First-principles data

Task: estimate the HSE06 result for CsIrTe₂ in P6₃/mmc.
Answer: calculated band gap 1.55 eV